| Formula | Space group | Case | Functional | Remark | Average electron effective mass [m_e] | measured |
|---|---|---|---|---|---|---|
| C38H40Cl6N6O2S2 | P-1 | at 1 GPa | r²SCAN+D3(BJ) | doubtful | 0.94 | - |
| C₄H₁₂I₄N₂ | P1̄ | at a pressure of 3 GPa | HISS | doubtful | 1.21 | - |
| Al₃As₃Ga₃PSb₂ | Cm | +3% [100] uniaxial strain | HSE | - | 0.25 | - |
| hexagonal cadmium selenide | - | - | HSE | - | 0.11 | electron mass 0.13 m_e (mean value) |
| Al₂O₇Ti₂ | C2/c | at a pressure of 6 GPa | GGA-PBEsol | - | 2.17 | - |
| Ca₂MnO₂SSeZn | P3m1 | - | r²SCAN | - | 4.26 | - |
| Li₃NbS₂Se₂ | Cmm2 | (100) plane strained biaxially by -0.8% | HSE | doubtful | 1.66 | - |
| Ga2AlP3 | Cm | - | PBEsol+D3 | doubtful | 0.33 | - |
| BrLaO₂Pb | I4mm | - | TASK | - | 0.53 | - |
| corundum-type Mg₄O₉Ta₂ | P3̄c1 | (112̄0) plane strained biaxially by +1% | GGA-PBEsol | - | 1.18 | - |
| AlO₂PSe₂ | P1 | - | r²SCAN | - | 0.86 | - |
| Ca6HfS8 | Fm-3m | +1.5% uniaxial strain along [111] | r²SCAN | - | 0.57 | - |